Simulation summary

formula	symmetry	case	experiment	functional	remark	result
dicesium plutonyl tetrachloride (Cs2PuO2Cl4)	C2/m	(001) surface plane, 11.8 Å thick film	-	DFT (r2SCAN)	-	largest spin moment on one atom 2.254 μB
Ca2Ga2O5	Ima2	cadmium on the gallium site (CdGa) (4-fold site), doped with 12.5% cadmium	-	PBE0-1/3	-	largest spin moment on one atom 0.222 μB
GdBiO4	P21/c	(001) surface plane, 3.9 Å thick film	-	DFT (r2SCAN)	-	largest spin moment on one atom 6.899 μB
γ-gallium monoselenide	-	rhenium substitutional on selenium (site 2 of 2), sublattice concentration 1/14	-	vdW-DF-cx	doubtful: differences from other cells or methods may come from unequal k-meshes, smearings or other settings	largest spin moment on one atom 2.545 μB
FeCr2O4	Cmcm	-	-	OFR2	-	largest spin moment on one atom 3.495 μB
melilite-type K2CoV2O7	-	-	-	MS0	-	largest spin moment on one atom 2.619 μB
Sn2Cr3Se8	C2/m	-	-	hybrid DFT (HSE06)	-	largest spin moment on one atom 3.441 μB
CoMn2TiO6	R3	-	-	DFT-PBEsol	doubtful: the moment doesn't fit the electron count, so bands are partly filled on this k-mesh	largest spin moment on one atom 3.548 μB
orthorhombic yttrium nickelate perovskite	-	(100) surface plane, 5.5 Å thick film	-	DFT (r2SCAN)	-	largest spin moment on one atom 0.829 μB
InGa4Al2N7	Cm	neutral nitrogen monovacancy (VN) (site 3 of 7), supercell of 42 atoms	-	TASK	-	largest spin moment on one atom 0.132 μB
inverse Heusler Fe2CoSi	F-43m	nickel on the cobalt site (NiCo), site fraction 1/8	-	HSE03	-	largest spin moment on one atom 3.045 μB
Mg3Ni5O8	R-3m	-	-	r²SCAN+rVV10	not the ground state	largest spin moment on one atom 1.701 μB
uranium oxide telluride (UOTe)	P4/nmm	-	ordered moment 2 μB (PbFCl type, for U)	rVV10+U	-	largest spin moment on one atom 1.723 μB
MgMnTe2	P-4m2	-	-	DFT-PBEsol	not the ground state	largest spin moment on one atom 4.248 μB; magnetocrystalline anisotropy (positive for an easy axis) 0.071 meV/atom; magnetocrystalline anisotropy per volume (positive for an easy axis) 0.355 MJ/m³; orbital moment of the most magnetic element 0.029 μB
TlCdZrF7	Cmcm	neutral fluorine monovacancy (VF) (site 4 of 4), supercell of 40 atoms	-	DFT (r2SCAN)	doubtful: a label or description may not fit the structure that was computed	largest spin moment on one atom 0.144 μB
MgMnSi	P4/nmm	(100) surface plane, 9.5 Å thick film	-	HSEsol	doubtful: the result may owe much to the strain of another method's geometry	largest spin moment on one atom 3.687 μB
K2PbSeTe	P21/m	neutral Pb vacancy, 40-atom cell	-	DFT (LDA)	-	largest spin moment on one atom 0.000 μB
Ba6Ni5O15	R32	-	-	DFT-PBEsol	-	largest spin moment on one atom 1.510 μB
CsVI3	P63/mmc	(10-10) surface plane, 20.7 Å thick film	-	HSE12	not the ground state	largest spin moment on one atom 2.825 μB
Mn2CoAl	F-43m	-	-	MS1	-	largest spin moment on one atom 3.559 μB
Ba2TiSnO6	Fm-3m	neutral titanium interstitial (Ti_i), supercell of 40 atoms	-	DFT (r2SCAN)	-	largest spin moment on one atom 0.606 μB
Ba2PoMnO6	Fm-3m	(110) surface plane, 5.8 Å thick film	-	PBEsol+SOC	not the ground state	largest spin moment on one atom 2.499 μB; largest orbital moment on one atom, in size 0.010 μB
IrCo3Ni2	P3m1	(11-20) surface plane, 7.7 Å thick film	-	HISS	doubtful: the run may have ended in a false, metastable or unconverged electronic or spin state	largest spin moment on one atom 2.252 μB
LaCoNiP2	I-4m2	(100) surface plane, 5.7 Å thick film	-	DFT-PBEsol	doubtful	largest spin moment on one atom 0.000 μB